formula & space group & system & functional & change of ²⁹Si's mean shielding with volume [ppm per %] & largest span of ²⁹Si's shielding [ppm] \\
\hline
Si$_{2}$B$_{11}$P & #8 & element: Si & r2SCAN-L & -0.33 & 147 \\